First-principles data

With HSE06 on r2SCAN geometries, we obtain for an In atom (bonded to 6 O at 2.02 to 2.57 Å) in a-In-Ga-O (cation ratio In:Ga = 2:1) (sample 5, generated by quenching, no defect introduced) (remark: such values missed their lab check, which had only other elements; a learned potential made the glass) a quadrupole coupling C_Q of ¹¹⁵In of -334 MHz.